Calculated properties

- MnZn5Se6 [Pmm2, no. 25], Bi replacing Se (Bi_Se) (site 4 of 4), 1/12 substitution: optB88-vdW+U net spin magnetisation per cell 9 μB, maximum local spin moment 4.398 μB
- RbK2TaO8 [I-4, no. 82]: GW (G0W0 from PBE) computed band-gap energy 6.26 eV
- ScAlBr6 [R-3]: DFT-PBE average electron effective mass 1.11 m0
- TaMoSe3Te [P3m1], neutral O interstitial, 24-atom cell, from the pure elements: r2SCAN+rVV10 (remark: doubtful: it includes the strain energy of another functional's geometry) formation energy -1.68 eV